Q: What does r2SCAN+SOC give for a neutral Si-on-Te antisite (site 2 of 2) in Sc8SiAs3Te4 [R-3m] (32-atom cell, from the pure elements) (remark: doubtful: it includes the strain energy of another functional's geometry)?
A: The energy of formation is 1.61 eV.

Q: What does DFT-PBEsol give for a neutral Pd vacancy (site 1 of 4) in Sc2HfPd9 [P4/mmm] (24-atom cell, from the pure elements)?
A: The energy of formation is 2.24 eV.

Task: estimate the SevenNet-0 (machine-learned potential) result for a neutral Sc antisite on the Al site (ScAl) (6-fold site) in Sc3NiAl5 [P31m] (27-site supercell, all Δμ = 0 relative to the elemental phases).
Answer: energy of formation 0.70 eV

Task: estimate the MS1 result for a neutral P antisite on the As site (PAs) in Al3PAsSb [C222] (72-site supercell, all Δμ = 0 relative to the elemental phases) (remark: doubtful: it includes the strain energy of another functional's geometry).
Answer: energy of formation -0.24 eV

Task: estimate the DFT (LDA) result for a neutral missing Nb atom (VNb) in NbPtGe [P-6m2] (36-site supercell, all Δμ = 0 relative to the elemental phases) (remark: doubtful: it includes the strain energy of another functional's geometry).
Answer: energy of formation 0.81 eV

Q: What does rev-vdW-DF2 give for a neutral Te vacancy (site 1 of 4) in W2MoSe2Te4 [P3m1] (36-atom cell, from the pure elements)?
A: The energy of formation is 2.50 eV.

Q: What does DFT-r2SCAN give for the neutral O interstitial (O_i) in SrZnSbF [P4/nmm] (32-site supercell, all Δμ = 0 relative to the elemental phases)?
A: The energy of formation is -1.98 eV.

Task: estimate the r2SCAN+D3(BJ) result for a neutral missing S atom (VS) (site 2 of 4) in ordered In0.25Ga0.75S [R3m] (32-site supercell, all Δμ = 0 relative to the elemental phases).
Answer: energy of formation 2.24 eV

Task: estimate the DFT-PBEsol result for a neutral missing vanadium atom (Va_V) (site 1 of 5) in V11Ir [C2/m] (in the vanadium-rich limit, using a cell of 24 atoms) (remark: doubtful: it relaxed to a cell whose proportions differ from the given one's by over 8%).
Answer: energy of formation 2.76 eV

Q: What does SevenNet-0 (machine-learned potential) give for a neutral H interstitial in RbNaPtF6 [P312] (27-atom cell, from the pure elements)?
A: The energy of formation is -0.79 eV.

Q: What does DFT-r2SCAN give for a neutral missing S atom (VS) (site 3 of 3) in NbWS3Te [Pm] (36-site supercell, all Δμ = 0 relative to the elemental phases) (remark: doubtful: it includes the strain energy of another functional's geometry)?
A: The energy of formation is 3.10 eV.

Task: estimate the DFT (LDA) result for a neutral Zr antisite on the Sn site (ZrSn) in Zr6CoSn2 [P-62m] (27-site supercell, all Δμ = 0 relative to the elemental phases) (remark: doubtful: it includes the strain energy of another functional's geometry).
Answer: energy of formation 1.69 eV

Q: What does DFT (LDA) give for a neutral Se vacancy (site 1 of 5) in a sheet of TiSn4S5Se5 (30-atom cell, from the pure elements) (remark: doubtful: it includes the strain energy of another functional's geometry)?
A: The energy of formation is 1.19 eV.

Task: estimate the DFT-r2SCAN result for a neutral missing Ti atom (VTi) (site 2 of 3) in Ti3Ir4In [P4/mmm] (32-site supercell, all Δμ = 0 relative to the elemental phases).
Answer: energy of formation 2.08 eV

Q: What does DFT-PBEsol give for a neutral Mg antisite on the In site (MgIn) (site 4 of 4) in SrMg2In9 [P4/mmm] (24-site supercell, all Δμ = 0 relative to the elemental phases)?
A: The energy of formation is -0.04 eV.

Task: estimate the DFT (LDA) result for the neutral O interstitial (O_i) in Y3Pt12Sn [P4/mmm] (32-site supercell, all Δμ = 0 relative to the elemental phases) (remark: doubtful: it includes the strain energy of another functional's geometry).
Answer: energy of formation -0.46 eV

Q: What does DFT-HSE06 give for a neutral missing Au atom (VAu) (next to 3 Au, 4 Ca, 3 In and 1 Pd) in Ca2PdAu3In2 [P3m1] (32-site supercell, all Δμ = 0 relative to the elemental phases) (remark: doubtful: it includes the strain energy of another functional's geometry)?
A: The energy of formation is 1.00 eV.

Q: What does DFT-HSE06 give for a neutral Na antisite on the K site (NaK) in KNa2 [P63/mmc] (in the potassium-rich limit, using a cell of 36 atoms) (remark: doubtful: it includes the strain energy of another functional's geometry)?
A: The energy of formation is 0.19 eV.

Task: estimate the DFT-r2SCAN result for a neutral missing O atom (VO) in lead hafnate (PbHfO3) [R3m] (35-site supercell, all Δμ = 0 relative to the elemental phases).
Answer: energy of formation 5.56 eV

Q: What does DFT-r2SCAN give for the neutral H interstitial (H_i) in Nb2CN [P3m1] (32-site supercell, all Δμ = 0 relative to the elemental phases)?
A: The energy of formation is 1.65 eV.

Task: estimate the SevenNet-0 (machine-learned potential) result for a neutral Te antisite on the Ge site (TeGe) (site 1 of 3) in ordered Sn0.5Ge0.5Te [C2] (36-site supercell, all Δμ = 0 relative to the elemental phases).
Answer: energy of formation 0.46 eV

Task: estimate the WC result for a neutral Ca vacancy in Na3Ca2BiO6 [Fddd] (24-atom cell, from the pure elements).
Answer: energy of formation 9.66 eV

Task: estimate the SevenNet-0 (machine-learned potential) result for a neutral S antisite on the Te site (STe) in Hf3S3Se2Te [P3m1] (36-site supercell, all Δμ = 0 relative to the elemental phases) (remark: doubtful: it includes the strain energy of another functional's geometry).
Answer: energy of formation -1.20 eV

Task: estimate the optB86b-vdW result for a neutral missing S atom (VS) (site 3 of 5) in TiSn3S5Se3 [P1] (24-site supercell, all Δμ = 0 relative to the elemental phases) (remark: doubtful: it includes the strain energy of another functional's geometry).
Answer: energy of formation 1.65 eV